Simulation summary

crystal, symmetry, system, functional, result
ScZnIn2, -, "(001) film, about 7 Å thick ({0001} on the underlying hexagonal axes), with Hg for the outermost In", LDA (VWN), density of states within about 0.2 eV of the Fermi energy 0.579 states/eV per atom
MgTi4O8, F-43m, "(001) surface, 12.6 Å film", r2SCAN meta-GGA, density of states within about 0.2 eV of the Fermi energy 0.394 states/eV per atom
Co2ZnAl3, P4/mmm, -, DFT-LDA, density of states within about 0.2 eV of the Fermi energy 0.498 states/eV per atom; spin polarization near the Fermi level 16.78 %; maximum local spin moment 0.254 μB
Hf4GaGeC2, P-6m2, "(11-20) surface, 4.9 Å film", HSE06 hybrid DFT, density of states within about 0.2 eV of the Fermi energy 0.535 states/eV per atom
CuZn2Al(100) surface, Pmmn, 6.4 Å film, HISS, density of states within about 0.2 eV of the Fermi energy 0.247 states/eV per atom
MoNi2Si3, R3m, "(11-20) surface, 3.7 Å film", DFT (PBEsol), density of states within about 0.2 eV of the Fermi energy 0.648 states/eV per atom
SrAu6Ge(10-10) surface, R-3m, 9.9 Å film, r2SCAN meta-GGA, density of states within about 0.2 eV of the Fermi energy 0.316 states/eV per atom
Hf2CSe(11-20) surface, P6_3/mmc, 8.5 Å film, HSEsol, density of states within about 0.2 eV of the Fermi energy 0.423 states/eV per atom
Nb2Co3Sn, -, "(10-10) film, about 9 Å thick (on the ordered crystal's own axes)", HSE03+SOC, density of states within about 0.2 eV of the Fermi energy 0.667 states/eV per atom
MgLa2Co2, Immm, -, r2SCAN meta-GGA, density of states within about 0.2 eV of the Fermi energy 0.633 states/eV per atom
HfTaSe, P4/nmm, "2D sheet, 2 layers", r2SCAN+rVV10, density of states within about 0.2 eV of the Fermi energy 0.567 states/eV per atom
vanadium diselenide, P-6m2, "2D sheet, 2 layers", optB88-vdW, density of states within about 0.2 eV of the Fermi energy 0.318 states/eV per atom; spin polarization near the Fermi level -64.76 %; maximum local spin moment 1.004 μB